Simulation summary

Formula  System  Method  Remark  E$_{c}$ − ε(0/2-) [eV]
a-InGaZnO$_{4}$ with interstitial O  where the defect of charge 0 is a peroxide species, first O coordinated to Ga at 1.88 Å and Zn at 2.07 Å, second to Zn at 2.00 and 2.22 Å  HSE06 hybrid DFT  a learned potential made the glass; not checked against measurements, and a related check on crystals missed; the RPA puts such levels lower in energy; one site in one model; includes a lasting rearrangement of the glass  1.06